Simulation summary

formula & functional & remark & free energy of adsorption with harmonic vibrational contributions at 200 °C and 10 Pa [eV] & free energy of adsorption with harmonic vibrational contributions at 300 °C and 10 Pa [eV] & free energy of adsorption with harmonic vibrational contributions at 400 °C and 10 Pa [eV] \\
\hline
atomic Cl adsorbate/Ru(0001) system & RPBE//rev-vdW-DF2 & the same calculation in rev-vdW-DF2 missed its lab check on binding energies & -2.38 & -2.17 & -1.96 \\
CHCCHCHCCH on Mo(111) & rev-vdW-DF2 & this method missed its lab check on binding energies & -5.80 & -5.46 & -5.12 \\